Simulation summary

Crystal & Space group & Method & Remark & Electron effective mass [m_e] \\
\hline
barium strontium zirconium sulfide (BaSrZrS4) & P2_1/m & r²SCAN & - & 0.70 \\
ordered ZnS0.2Te0.8 & R3m & r²SCAN-L & - & 0.15 \\
ordered In0.4Ga0.4Al0.2P & I-4m2 & HISS & doubtful & 0.34 \\
lanthanum palladium arsenide (LaPdAs) & F-43m & AM05 & - & 0.40 \\
scandium indium oxide (ScInO3) & Pna2_1 & r²SCAN+D3(BJ)-ATM & - & 0.39 \\
Sc2TaNbO8 & P-1 & r²SCAN & - & 0.73 \\
ZnCN2 & R-3m & GGA-PBEsol & - & 0.69 \\
LiHBrI & Pm & DFT-LDA & - & 0.34 \\
lanthanum bismuth oxide (LaBiO4) & C2/c & DFT-LDA & - & 0.38 \\
Y2C3N6 & C2/m & GLLB-SC & - & 0.94 \\
Mg3O2Se & Cc & mBJ & - & 0.33 \\
SbAsV2O8 & P2 & GGA-PBEsol & - & 1.24 \\